First-principles data

Within RPBE, adsorbed Mg cluster of size n = 5 on Al(111) (unreacted adsorbed state) (remark: the same calculation in r2SCAN+rVV10 missed its lab check) is found to have a total energy difference, heaped or upright configuration minus flat-lying configuration of 0.30 eV.

Within rev-vdW-DF2, C$_{2}$H$_{5}$-precovered Ru(0001) (4.9 C$_{2}$H$_{5}$ per nm²) with adsorbed HCO (cell cross-section 1.02 nm^2) (remark: the layer has a lower arrangement that the search missed; the search may have missed a lower arrangement of the layer) is found to have a closest C(ads)–Ru(surf) contact of 1.97 Å, a closest O(ads)–Ru(surf) contact of 2.17 Å, a d_C–H of the adsorbed species of 1.12 Å and a d_C–O of the adsorbed species of 1.28 Å.